formula & symmetry & case & method & remark & emission linewidth at 300 K for hole capture by the -1 charge state [eV] \\
\hline
ordered Ge$_{0.25}$Si$_{0.75}$ & P$\bar{4}$m2 & Ag atom occupying a Ge lattice site, ordered alloy & HSE06 & this method missed its lab check on levels & 0.20 \\